Task: estimate the PET-OMat-S (machine-learned potential) result for Au$_{5}$Pd$_{3}$Sn$_{8}$ in P$\bar{3}$m1.
Answer: shear modulus (VRH average) 16.15 GPa, Young's modulus (Voigt–Reuss–Hill average) 45.29 GPa, elastic stiffness c11 88.15 GPa, elastic stiffness c12 73.83 GPa, elastic stiffness c13 62.67 GPa and elastic stiffness c33 124.7 GPa

Q: What does GGA-PBEsol give for SrInSn in P6$_{3}$/mmc?
A: The shear modulus (VRH average) is 22.95 GPa, the Young's modulus (Voigt–Reuss–Hill average) is 57.14 GPa, the elastic stiffness c11 is 76.63 GPa, the elastic stiffness c12 is 34.45 GPa, the elastic stiffness c13 is 23.37 GPa and the elastic stiffness c33 is 41.61 GPa.